{"compound": "Ta₂HfC₂ (01-11)", "space_group": "P-3m1, No. 164", "method": "r2SCAN", "surface energy per unit area [J/m2]": 2.08}
{"compound": "Re₄ZrY (10-11)", "space_group": "P6₃mc, No. 186", "method": "r2SCAN", "surface energy per unit area [J/m2]": 2.73}